Computed values

Task: estimate the MS1 result for ordered Sr2PtCd3Al2.5Ga1.5 (Fmm2, orthorhombic) (remark: doubtful: it includes the strain energy of another functional's geometry).
Answer: formation energy -0.4 eV per atom

Q: What does PBEsol give for Ti at the Y position (6-fold site) in Y7FeI12 (R-3, rhombohedral) (substituted fraction x = 1/14)?
A: The density of states within about 0.4 eV of the Fermi level is 0.468 states/eV per atom, the spin polarisation near the Fermi level is -34.11 %, the net spin moment of the cell is 1 μB and the largest spin moment on one atom is 1.656 μB.

Task: estimate the PET-MAD-S 1.6 (machine-learned potential) result for AuAg (P-6m2).
Answer: volume 18 Å³ per atom

Q: What does r2SCAN give for Cu at the Mn position in Ca2MnSe3 (Cmcm, orthorhombic) (substituted fraction x = 1/6)?
A: The lattice constant a is 4.062 Å, the lattice constant b is 13.37 Å, the lattice constant c is 11.25 Å, the mean distance from the doped site to its 4 nearest neighbours is 2.475 Å and the change in volume per atom is -1.524 %.

Task: estimate the HSE06 result for Ru substituting for Si in C40 CrSi2 (P6222) (1 in 18).
Answer: substitution energy 2.7 eV

Q: What does r2SCAN+D3(BJ)-ATM give for the (100) surface of Fr2TaOCl5 (I4mm) (7.1 Å film)?
A: The electron affinity is 3.6 eV.

Task: estimate the HSE06 result for Ge substituting for Sb (site 2 of 2) in In3AlAs2Sb2 (P3m1) (1 in 8).
Answer: computed gap between filled and empty levels 0.000 eV

Q: What does r2SCAN give for Li substituting for Cd (site 4 of 4) in Cd4Hg2S3Se3 (Pmm2) (1 in 8)?
A: The computed widest gap near the Fermi level is 0.937 eV and the computed gap between filled and empty levels is 0.000 eV.

Q: What does optB88-vdW give for a (010)-oriented surface of Sc3NiZn2 (Cmmm, orthorhombic) (13.7-Å-thick slab) (remark: doubtful)?
A: The density of states within about 0.2 eV of the Fermi level is 0.809 states/eV per atom.

Q: What does r2SCAN give for VIn15 (Fmm2) (middle pair) (remark: doubtful: the cell, or its vacuum, may be too small for this result)?
A: The interaction energy of the pair (negative for attraction) is -0.218 eV.

Q: What does r2SCAN give for B at the C position in HfTaCN (P3m1, trigonal) (substituted fraction x = 1/9)?
A: The lattice constant a is 3.119 Å, the lattice constant c is 5.438 Å, the mean distance from the doped site to its 6 nearest neighbours is 2.249 Å and the change in volume per atom is 0.632 %.

Task: estimate the SCAN+rVV10 result for a (110)-oriented surface of Mo2Pd3 (I4/mmm, tetragonal) (7.7-Å-thick slab).
Answer: work function 4.7 eV

Task: estimate the LDA result for LiCdTi2Al2Ga2 (Fmm2, orthorhombic) (remark: doubtful: it includes the strain energy of another functional's geometry).
Answer: energy of mixing from CdTiAlGa and LiTiAlGa in the Pmm2 structure -0.289 meV/atom

Q: What does BEEF-vdW give for a (101) surface slab of Mg2Pt4Pd2B (film thickness ~9 Å, {111}-oriented with respect to the parent cubic axes, Hg in place of the outermost Mg)?
A: The work function is 5.3 eV.

Q: What does PET-MAD-S 1.6 (machine-learned potential) give for neutral antisite Y on the Rh sublattice (site 2 of 2) in Y4Rh3Au (P4/mmm, tetragonal) (pure-element reservoirs, 32-atom supercell)?
A: The formation energy is 3.4 eV.

Task: estimate the r2SCAN result for a neutral Te vacancy (4-fold site) in ScAgTe2 (R3m) (28-atom cell, from the pure elements).
Answer: formation energy 2.5 eV

Q: What does r2SCAN give for Hf3P (Cmcm)?
A: The volume is 19 Å³ per atom.

Q: What does PBEsol give for the (100) surface of Co2Cu5 (C2/m) (4.1 Å film)?
A: The density of states within about 0.2 eV of the Fermi level is 0.806 states/eV per atom, the spin polarisation near the Fermi level is -53.42 % and the largest spin moment on one atom is 1.735 μB.

Task: estimate the r2SCAN+SOC result for ordered Ta0.2Nb0.8Mn (P4/mmm, tetragonal).
Answer: computed band gap 0.0 eV

Task: estimate the OFR2 result for a (001) surface slab of Ni4Au2Sn7 (ca. 8 Å thick, in the ordered crystal's own setting, outermost Sn sites occupied by Si).
Answer: work function 4.7 eV

Q: What does r2SCAN give for a neutral O vacancy in Ba5Bi2O2 (P4/mmm) (36-atom cell, from the pure elements)?
A: The formation energy is 5.7 eV.

Q: What does PET-OMat-S (machine-learned potential) give for a (001)-oriented surface of UB12 (Fm-3m, cubic) (11.1-Å-thick slab)?
A: The surface energy is 3.6 J/m².

Task: estimate the optB88-vdW result for a neutral Mg vacancy (next to 1 Al, 10 Mg and 1 Sn) in Mg14AlSn (P312) (48-atom cell, from the pure elements) (remark: doubtful: it includes the strain energy of another functional's geometry).
Answer: formation energy 0.5 eV

Q: What does optB86b-vdW give for P at the O position (next to 2 Ge) in Ba2CuGe2O7 (P-421m, tetragonal) (substituted fraction x = 1/28) (remark: doubtful: it includes the strain energy of another functional's geometry)?
A: The substitution energy is 5.3 eV.